First-principles data

[HSE06] quartz (SiO2) in P3221, Pt_Si, net spin 1 μB at charge +1 and 2 μB at charge 0 (remark: the spin is unsure; a lower electronic state was found; such barriers missed their lab check, and real ones can be far lower): Marcus capture barrier (hole capture at charge 0) = 0.01 eV
[RPBE//rev-vdW-DF2] dissociation of adsorbed cyclo[C(CCH)CHCHCHCHCH] into cyclo[C(CCH)CCHCHCHCH]* and H* on Mo(110): activation barrier from the adsorbed reactant = 1.06 eV, energy of the transition state relative to the gas-phase reactant = -2.44 eV